DFT results

With r²SCAN+rVV10, we obtain for a single Al adatom at a B step (with a triangular microfacet) of Os(0001) a shortest distance to an Os atom at the bottom of the step of 2.53 Å, a Bader atomic charge at the step foot of 1.39 e and an absolute value of the Hirshfeld magnetic moment at the step's foot of 0.00 Bohr magnetons.